Computed values

With DFT (r2SCAN), we obtain for Y4Pd6Pt7 (space group Im-3m) a plasma frequency ωp of 3.01 eV, an RMS Fermi velocity of 4.56 ×10⁵ m/s and a resistivity–mean free path product (ρλ) of 26.0 ×10⁻¹⁶ Ω m².
Calculations on Pd2ScSi2 (space group Cmc21) with DFT (r2SCAN) yield a plasma frequency ωp of 3.51 eV, an RMS Fermi velocity of 4.04 ×10⁵ m/s, a resistivity–mean free path product (ρλ) of 17.2 ×10⁻¹⁶ Ω m², a lowest free-carrier plasma energy of 3.14 eV, a maximum plasma frequency of 4.14 eV and a figure of merit ρλ along the optimal transport axis of 12.8 ×10⁻¹⁶ Ω m².
With DFT (r2SCAN), we obtain for In2Pt9Fe (space group P4/mmm) a plasma frequency ωp of 4.10 eV, an RMS Fermi velocity of 3.94 ×10⁵ m/s, a resistivity–mean free path product (ρλ) of 13.0 ×10⁻¹⁶ Ω m², a lowest free-carrier plasma energy of 3.67 eV, a maximum plasma frequency of 4.29 eV and a figure of merit ρλ along the optimal transport axis of 11.9 ×10⁻¹⁶ Ω m².
Calculations on Cu2Si (space group Cmmm) with DFT (r2SCAN) yield a plasma frequency ωp of 7.17 eV, an RMS Fermi velocity of 9.71 ×10⁵ m/s, a resistivity–mean free path product (ρλ) of 9.77 ×10⁻¹⁶ Ω m², a lowest free-carrier plasma energy of 6.85 eV, a maximum plasma frequency of 7.52 eV and a figure of merit ρλ along the optimal transport axis of 8.99 ×10⁻¹⁶ Ω m².
Calculations on MnAg5Cl8 (space group I-4) with r2SCAN+U+rVV10 yield a plasma frequency ωp of 1.02 eV, an RMS Fermi velocity of 1.22 ×10⁵ m/s, a resistivity–mean free path product (ρλ) of 62.4 ×10⁻¹⁶ Ω m², a lowest free-carrier plasma energy of 0.95 eV, a maximum plasma frequency of 1.05 eV and a figure of merit ρλ along the optimal transport axis of 60.4 ×10⁻¹⁶ Ω m².
With DFT (r2SCAN), we obtain for Zn11MgSc (space group C2/m) a plasma frequency ωp of 5.21 eV, an RMS Fermi velocity of 8.93 ×10⁵ m/s, a resistivity–mean free path product (ρλ) of 17.1 ×10⁻¹⁶ Ω m², a lowest free-carrier plasma energy of 4.48 eV, a maximum plasma frequency of 6.28 eV and a figure of merit ρλ along the optimal transport axis of 12.1 ×10⁻¹⁶ Ω m².
With DFT (r2SCAN), we obtain for Pt8Ba2Ge (space group Amm2) a plasma frequency ωp of 2.99 eV, an RMS Fermi velocity of 3.78 ×10⁵ m/s, a resistivity–mean free path product (ρλ) of 22.7 ×10⁻¹⁶ Ω m², a lowest free-carrier plasma energy of 2.67 eV, a maximum plasma frequency of 3.47 eV and a figure of merit ρλ along the optimal transport axis of 18.3 ×10⁻¹⁶ Ω m².
With DFT (r2SCAN), we obtain for Au3PtLa2Ge4 (space group P-4m2) a plasma frequency ωp of 4.33 eV, an RMS Fermi velocity of 6.03 ×10⁵ m/s, a resistivity–mean free path product (ρλ) of 17.3 ×10⁻¹⁶ Ω m², a lowest free-carrier plasma energy of 3.45 eV, a maximum plasma frequency of 4.71 eV and a figure of merit ρλ along the optimal transport axis of 14.7 ×10⁻¹⁶ Ω m².